Computed values

Q: What does PBEsol ΔSCF on r²SCAN+rVV10 geometries give for an N atom (bonded to H and 2 C, and to Si of the surface) of intact adsorbed HNEtMe on adsorbate-free (111) surface of CoSi2 with Si/Co/Si as its top three atomic layers (surface coverage 0.91 nm⁻²) (remark: not checked against measurements)?
A: The core-level N 1s binding-energy shift (relative to N bonded to H and 2 C in gaseous HNEtMe, after adding the adsorbate-free surface's work function) is 1.14 eV.

Task: estimate the r²SCAN+rVV10//rev-vdW-DF2 result for the reaction Mo((CH3)3CN)2Cl2* → Mo((CH3)3CN)Cl2* + (CH3)3CN* on Mo(110) precovered with 6.8 Cl per nm² (1.75 nm² cell) (remark: the same calculation in rev-vdW-DF2 missed its lab check on clean surfaces' barriers; a ligand has nearly left the adsorbed molecule).
Answer: activation barrier from the adsorbed reactant 0.75 eV